DFT results

crystal; symmetry; system; functional; remark; result
B20 rhodium germanide; -; r2SCAN structure; HSE06 hybrid DFT; -; product of bulk resistivity and electron mean free path, ρ₀λ, for constant mean free path 79.7 ×10⁻¹⁶ Ω m²
cleavage of the Si–O bond by aqueous HF₂⁻ in the SiF₃-OSiF₃ cluster model of SiO₂; -; 3 further explicit waters, etchant at 1 mol/L, associative path; LC-ωPBE-D3(BJ)/SMD//B3LYP-D4; this method missed its lab check; "Gibbs energy of the fourth transition state relative to the separated reactants (Si-F forms and H transfer, 25 °C) -22.4 kJ/mol; relative Gibbs energy of intermediate 4 (adduct, 25 °C, separated reactants taken as zero) -55.0 kJ mol⁻¹; Gibbs energy of the fifth transition state relative to the separated reactants (Si-O breaks and H transfer, 25 °C) -36.5 kJ/mol; Gibbs free energy of the product complex relative to the separated reactants at 25 °C -63.0 kJ mol⁻¹"
samarium-doped Hf₀.₅Zr₀.₅O₂ in the polar Pca2_1 phase, Sm on 12.5% of cation sites with compensating V_O on 3.12% of O sites; -; stress-free, one quasi-random Hf14Zr14Sm4O62 cell; r²SCAN+rVV10; "not checked against measurements; the polar phase is strongly distorted"; "Hill average of the bulk modulus, K_H 207 GPa; shear modulus G (VRH) 90 GPa"
amorphous indium zinc oxide with an atomic In:Zn ratio of 5:1; -; "O atom (neighbours In at 2.03 Å (which has 4 O), In at 2.15 Å (5 O), In at 2.26 Å (6 O); 2.08 Å from the defect) at an O vacancy holding one H (charge 0; as H on metal; the missing O was bonded to 3 In and 1 Zn; nearest metals Zn at 2.1 Å, In at 2.1 Å, In at 2.2 Å, In at 2.4 Å and In at 3.4 Å)"; LAK on r²SCAN geometries; "not checked against measurements; a learned potential made the glass; it may ionize in a larger cell; this form is never the stable one in HSE06"; "oxygen-17 isotropic hyperfine coupling (HFC) -43.2 MHz; principal value of A(¹⁷O) with the smallest magnitude -29.6 MHz; intermediate-magnitude ¹⁷O A-tensor principal component -29.9 MHz; ¹⁷O HFC tensor principal value of greatest magnitude -70.2 MHz"
a free-standing (001) film of 4 cation layers cut from polar orthorhombic (Pca21) Hf0.5Zr0.5O2; -; polar axis c, Hf and Zr in alternate planes, with 1 × (OH⁻ added on the positive face and H⁺ added on the negative face) per 26 Å² cell; r²SCAN+rVV10; not checked against measurements; "mean metal–ligand bond distance ⟨d⟩ in metal layer 1 numbered from the positive polar face 2.085 Å; mean metal–ligand bond distance ⟨d⟩ in metal layer 2 numbered from the positive polar face 2.142 Å; mean metal–ligand bond distance ⟨d⟩ in metal layer 3 numbered from the positive polar face 2.138 Å; mean metal–ligand bond distance ⟨d⟩ in metal layer 4 numbered from the positive polar face 2.100 Å"
ZB Al₀.₇₅Sc₀.₂₅N containing zirconium dopants on 12.5% of cation sites and compensating cation vacancies at a site fraction of 4.17%; -; stress-free, one quasi-random Al28Sc12Zr6N48 cell; r2SCAN meta-GGA; not checked against measurements; lattice parameter a 4.592 Å
MgO; Fm-3m; N on O's site, charge +1, spin 1, about D3d symmetry; DD-PBE0 on HSE06 geometries; "such values missed their lab check; not corrected for spin contamination"; "electron spin dipole-dipole part of the fine-structure parameter D 40252 MHz; magnitude of the transverse zero-field splitting from dipolar spin-spin coupling alone 0.00 MHz"
dissociation of SiBrN(CH₃)₂* into SiN(CH₃)₂* and Br* on Si-terminated hexagonal MoSi₂(101̄1); -; -; harmonic transition-state theory on optB88-vdW//rev-vdW-DF2; the same calculation in rev-vdW-DF2 missed its lab check on barriers; "log10 of the forward rate coefficient in s⁻¹ at 200 °C 8.0; log10 of the forward rate coefficient in s⁻¹ at 300 °C 8.9; log10 of the forward rate coefficient in s⁻¹ at 400 °C 9.6"
bare Mo(110) slab; -; Hf atom (bonded to 4 Cl, and to 4 Mo of the surface) of intact adsorbed HfCl4, coverage 0.89 per nm²; PBEsol ΔSCF on r²SCAN+rVV10 geometries; "not checked against measurements; less sure for a transition metal in a compound"; Hf 4f7/2 CLS relative to Hf coordinated to 4 Cl in an isolated HfCl₄ molecule, with the pre-adsorption surface work function added -4.07 eV
N₂O on 1 ML H-capped Si(111) (one H atop each top Si); -; coverage 0.87 per nm², intact; rev-vdW-DF2//r²SCAN+rVV10; "not checked against measurements; at best metastable, as a reacted form is lower in r2SCAN+rVV10"; adsorption energy (negative if bound) -0.13 eV
RuCpEt(CO)2 adsorbed on bare θ-TaN(0001), ending in Ta; -; coverage 1.12 per nm², intact; r²SCAN+rVV10; "this method missed its lab check; the surface is metastable, as it has a lower form; at best metastable, as a reacted form is lower in r2SCAN+rVV10"; adsorption energy (negative if bound) -6.53 eV
gas-phase abstraction Cu(iPr-amd) + OH → Cu(CH3CH(CH3)NC(CH3)NC(CH3)CH3) + H2O; -; iPr-amd: N,N'-diisopropylacetamidinate; collision theory for hard spheres 5 Å across; "not checked against measurements; no saddle was found, and the real rate may be far lower; the pair may be trapped as a complex"; "log10 k_∞ at 100 °C (upper limit, k_∞ in cm³ molecule⁻¹ s⁻¹) -9.3; log10 k_∞ at 200 °C (upper limit, k_∞ in cm³ molecule⁻¹ s⁻¹) -9.2; log10 k_∞ at 300 °C (upper limit, k_∞ in cm³ molecule⁻¹ s⁻¹) -9.2; log10 k_∞ at 400 °C (upper limit, k_∞ in cm³ molecule⁻¹ s⁻¹) -9.1"